vacancy of S in free-standing monolayer MoS2 (2H) under 2% biaxial compression | r2SCAN+rVV10 (remark: such values missed their lab check) | (+/0) charge transition level above the VBM: -0.39 eV | (+/0) charge transition level below the CBM: 2.42 eV | vacuum-aligned ε(+1/0): -6.50 eV | (0/-) charge transition level above the VBM: 1.66 eV | (0/-) charge transition level below the CBM: 0.37 eV | vacuum-aligned ε(0/-1): -4.44 eV
wurtzite AlN (space group P63mc), Sr on Al's site, in its lowest form at each charge | DD-r2SCAN (remark: not checked against measurements) | (+/0) charge transition level above the VBM: 1.27 eV | dε(+1/0)/dP, referenced to the VBM: -1 meV/GPa | pressure coefficient of E_C − ε(+1/0): 45 meV/GPa
beta-N4Si3, interstitial Ta (Ta(i)) | r2SCAN with HSE06 band edges (remark: a lower state may be missing; spin-orbit coupling matters here, and is left out; less sure for a partly filled d or f shell; a charge may not be stable; an unsure finite-size correction; the carriers may be the host's own; the host's gap may be too narrow) | (4+/3+) charge transition level above the VBM: 0.02 eV | (4+/3+) charge transition level below the CBM: 5.75 eV
ZrSiO4 (space group I41/amd), interstitial W | r2SCAN with HSE06 band edges (remark: a lower state may be missing; spin-orbit coupling matters here, and is left out; less sure for a partly filled d or f shell; the carriers may be the host's own; a charge may not be stable; the host's gap may be too narrow) | (2-/4-) charge transition level above the VBM: 5.97 eV | (2-/4-) charge transition level below the CBM: 0.48 eV
α-quartz O2Si, Ir atom occupying a Si lattice site (Ir(Si)) | DD-RSH-CAM (remark: spin-orbit coupling matters here, and is left out; less sure for a partly filled d or f shell; the host's gap may be too wide) | (2-/4-) charge transition level above the VBM: 9.59 eV | (2-/4-) charge transition level below the CBM: 1.33 eV
an extra Ru atom in amorphous La2O3, mean over cells' lowest sites | DD-PBE0 on r2SCAN geometries (remark: not checked against measurements; a learned potential made the glass) | (3+/2+) charge transition level above the VBM: 2.74 eV | (2+/+) charge transition level above the VBM: 3.45 eV | (+/0) charge transition level above the VBM: 3.61 eV
2H-MoSe2, interstitial As (As(i)) | r2SCAN+rVV10 with HSE06 band edges (remark: a lower state may be missing; a charge may not be stable) | (3+/2+) charge transition level above the VBM: 0.09 eV | (3+/2+) charge transition level below the CBM: 1.31 eV
single Al adatom on a freestanding 1T-PtSe2 monolayer | rev-vdW-DF2 (remark: the same atoms are lower as another defect; such values missed their lab check) | (2+/+) charge transition level above the VBM: -0.82 eV | (2+/+) charge transition level below the CBM: 2.13 eV | vacuum-aligned ε(+2/+1): -6.68 eV
Ge, substitutional Hg impurity (Hg(Ge)), net spin moment: 1 μB for charge -1, 0 μB for charge -2 | DD-r2SCAN | (-/2-) charge transition level above the VBM: 0.32 eV | (-/2-) charge transition level below the CBM: 0.38 eV; vs lab value: Ge (Fd-3m): defect level above the valence band = 0.23 eV (for Hg, double acceptor, second level)
vacancy of Pd in free-standing monolayer PdSe2 (pentagonal) | HSE06 (remark: such values missed their lab check) | (+/0) charge transition level above the VBM: -0.15 eV | (+/0) charge transition level below the CBM: 2.36 eV | vacuum-aligned ε(+1/0): -6.13 eV | (0/-) charge transition level above the VBM: 1.23 eV | (0/-) charge transition level below the CBM: 0.98 eV | vacuum-aligned ε(0/-1): -4.74 eV
an extra Ru atom in amorphous Si2N2O, mean over cells' lowest sites | PBEsol on r2SCAN geometries (remark: not checked against measurements; a learned potential made the glass; the guest binds to a flaw of the glass in some cells; this method may prefer other sites; inside a band) | (3+/2+) charge transition level above the VBM: -1.13 eV
vacancy of P in free-standing monolayer phosphorene | r2SCAN+rVV10+SOC (remark: depends on the cell's size; such values missed their lab check) | (+/0) charge transition level above the VBM: -0.43 eV | (+/0) charge transition level below the CBM: 1.46 eV | vacuum-aligned ε(+1/0): -5.62 eV